Simulation summary

* Cu2GeTe3 (Imm2), -1% biaxial strain in the (100) plane: GGA-PBEsol atomic volume 26.0 Å^3/atom